DFT results

When the (100) surface of NbAs2 in C2/m (8.2 Å film) is calculated with GGA-PBE, the specific surface energy is 1.38 J m⁻².
We ran MACE-MPA-0 (machine-learned potential) on the (110) surface of Hf2RuNi in P4/mmm (6.8 Å film) and found that its specific surface energy is 1.76 J m⁻².
When the (11-20) surface of TlBiSeTe in R3m (4.4 Å film) is calculated with GGA-PBEsol, the specific surface energy is 0.28 J m⁻².
We ran revPBE on the (010) surface of Na2LiRh3O6 in C2/m (14.1 Å film) (remark: doubtful: it includes the strain energy of another functional's geometry) and found that its specific surface energy is 1.55 J m⁻².
We ran PET-OMat-S (machine-learned potential) on the (010) surface of CrB4 in Pnnm (8.2 Å film) and found that its specific surface energy is 4.04 J m⁻².
When the (11-20) surface of YLuO3 in P63/mmc (3.6 Å film) is calculated with GGA-PBEsol, the specific surface energy is 1.08 J m⁻².
We ran GGA-PBE on the (111) surface of Al3Ni in Pm-3m (13.3 Å film) and found that its specific surface energy is 0.61 J m⁻².
When the (001) surface of rock-salt ZrN in Fm-3m (11.4 Å film) is calculated with BLYP (remark: doubtful: it includes the strain energy of another functional's geometry), the specific surface energy is 1.01 J m⁻².
We ran WC on the (11-20) surface of MgZn4Te5 in R3m (6.5 Å film) (remark: doubtful: it includes the strain energy of another functional's geometry) and found that its specific surface energy is 0.38 J m⁻².
When the (100) surface of WTiO4 in I-4m2 (7.9 Å film) is calculated with GGA-PBE, the specific surface energy is 0.79 J m⁻².
When the (110) surface of ordered PbTe0.25S0.25Se0.5 in P4mm (9.2 Å film) is calculated with r²SCAN (remark: doubtful: it includes the strain energy of another functional's geometry), the specific surface energy is 0.23 J m⁻².
When the (001) surface of fcc Ag (12.4 Å film) is calculated with PET-OMAD-S (machine-learned potential), the specific surface energy is 1.16 J m⁻². As measured, Ag (Fm-3m) has a mean surface energy of 1.14 J/m².